{"compound": "cubic intermetallic ZrCu₄Ag", "space_group": "F4̄3m, #216", "method": "DFT (PBEsol)", "net spin moment [Bohr magnetons per atom]": 0.00}